Simulation summary

According to GGA-PBE, rhombohedral yttrium scandium indium nitride (YSc₃InN₅) (R3m, #160) has an elastic-constant Debye temperature TD of 661.7 K.

According to MACE-MPA-0 (machine-learned potential), monoclinic indium gallium arsenide (InGa₃As₄) (Cm, #8) has an elastic-constant Debye temperature TD of 258.8 K.